{"formula": "TiNbGe", "sg": "I4/mmm, No. 139", "xc": "PBEsol", "electron-phonon resistivity at 300 K [μΩ·cm]": 23.7}
{"formula": "Hf₃ScN₄", "sg": "Cmmm, No. 65", "xc": "r2SCAN", "electron-phonon resistivity at 300 K [μΩ·cm]": 14.8}
{"formula": "TaMoAsP", "sg": "Imm2", "xc": "r2SCAN", "electron-phonon resistivity at 300 K [μΩ·cm]": 20.5}
{"formula": "LaAg₂As₂", "sg": "P3̄m1, No. 164", "xc": "PBEsol", "electron-phonon resistivity at 300 K [μΩ·cm]": 23.5}
{"formula": "Sn₄NiPd", "sg": "P4/mmm, No. 123", "case": "at the lattice parameters of PdAuSn₄", "xc": "r2SCAN", "electron-phonon resistivity at 300 K [μΩ·cm]": 19.5}
{"formula": "LaPd2Sb", "sg": "R-3m", "xc": "r2SCAN", "remark": "doubtful", "electron-phonon resistivity at 300 K [μΩ·cm]": 28.2}
{"formula": "CdTi₃", "sg": "P6₃/mmc, No. 194", "xc": "r2SCAN", "remark": "doubtful", "electron-phonon resistivity at 300 K [μΩ·cm]": 121.4}
{"formula": "SnAuNi₂", "sg": "Cmcm, No. 63", "xc": "r2SCAN", "electron-phonon resistivity at 300 K [μΩ·cm]": 14.1}
{"formula": "Pd₅YGe", "sg": "P4/mmm, No. 123", "xc": "r2SCAN", "electron-phonon resistivity at 300 K [μΩ·cm]": 6.2}
{"formula": "Sc₂Se", "sg": "P6₃/mmc, No. 194", "xc": "r2SCAN", "electron-phonon resistivity at 300 K [μΩ·cm]": 101.7}
{"formula": "Pd", "sg": "Fm-3m", "case": "-1.6% uniaxial strain along [111]", "lab value": "unstrained Pd (fcc, Fm-3m): resistivity 10.8 μΩ cm (273 K)", "xc": "PBEsol", "electron-phonon resistivity at 300 K [μΩ·cm]": 7.7}
{"formula": "La₃Sb₂Se", "sg": "P3̄m1, No. 164", "xc": "PBEsol", "electron-phonon resistivity at 300 K [μΩ·cm]": 33.9}
{"formula": "half-Heusler PtMgSb", "xc": "r2SCAN", "electron-phonon resistivity at 300 K [μΩ·cm]": 11.7}
{"formula": "VMo2", "sg": "P-3m1", "xc": "PBEsol", "electron-phonon resistivity at 300 K [μΩ·cm]": 4.9}
{"formula": "IrCu5", "sg": "R32", "xc": "r2SCAN", "electron-phonon resistivity at 300 K [μΩ·cm]": 9.1}
{"formula": "ZrNbMoIr", "sg": "F-43m", "xc": "r2SCAN", "electron-phonon resistivity at 300 K [μΩ·cm]": 14.4}